First-principles data

Rb3Li2PuBr9 (P-3m1) was studied in r2SCAN+rVV10, where its sizes of spin moments (with spin-orbit coupling, Pu) equals 3.81 μB. Within r2SCAN+rVV10, Gd<sub>2</sub>PtBr<sub>2</sub> (R-3m, rhombohedral) is found to have a sizes of spin moments (with spin-orbit coupling, Gd) of 7.13 μB and a net spin moment (with spin-orbit coupling) of 15.21 μB per formula unit. Within r2SCAN+rVV10, CsNiPu<sub>2</sub>Se<sub>4</sub> (Cmcm, orthorhombic) is found to have a sizes of spin moments (with spin-orbit coupling, Ni) of 0.90 μB, a sizes of spin moments (with spin-orbit coupling, Pu) of 4.64 μB and a net spin moment (with spin-orbit coupling) of 8.73 μB per formula unit. HfZrCuZn (F-43m) was studied in r²SCAN, where its sizes of spin moments (with spin-orbit coupling, Zr) equals 0.31 μB. Ba2CrAmO6 (Fm-3m) was studied in r2SCAN+U, where its sizes of spin moments (with spin-orbit coupling, Cr) equals 2.46 μB, its sizes of spin moments (with spin-orbit coupling, Am) equals 3.64 μB and its net spin moment (with spin-orbit coupling) equals 0.86 μB per formula unit. Rb3PaNp2S6 (C2/m) was studied in r2SCAN+rVV10, where its sizes of spin moments (with spin-orbit coupling, Pa) equals 1.00 μB and its sizes of spin moments (with spin-orbit coupling, Np) equals 3.56 μB. TlU(PO<sub>4</sub>)<sub>2</sub> (P-3m1, trigonal) was studied in r2SCAN+U, where its sizes of spin moments (with spin-orbit coupling, U) equals 0.82 μB and its net spin moment (with spin-orbit coupling) equals 0.93 μB per formula unit. Within r2SCAN+U, Cs<sub>2</sub>AgCeI<sub>6</sub> (Fm-3m, cubic) is found to have a sizes of spin moments (with spin-orbit coupling, Ce) of 1.02 μB and a net spin moment (with spin-orbit coupling) of 0.99 μB per formula unit.